Computed values

an extra La atom in amorphous SiO2, charge +1, mean over cells' lowest sites by DFT-r2SCAN (remark: this method missed its lab check; a learned potential made the glass) => distance between La and the closest atom 2.11 Å
extra La atom in organosilicate glass (SiCOH) with one methyl group to each Si, charge state 0, averaged over the lowest-energy site in each cell by DFT-r2SCAN (remark: this method missed its lab check; the glass is a bond-switching model) => distance between La and the closest atom 2.18 Å
lanthanum interstitial in amorphous Ga2O3, charge state +1, averaged over the lowest-energy site in each cell by DFT-r2SCAN (remark: this method missed its lab check; a learned potential made the glass) => distance between La and the closest atom 2.29 Å
a-SiO2 with one OH per six Si and one extra La atom, charge state +1, averaged over the lowest-energy site in each cell by DFT-r2SCAN (remark: this method missed its lab check; the glass is a bond-switching model) => distance between La and the closest atom 2.15 Å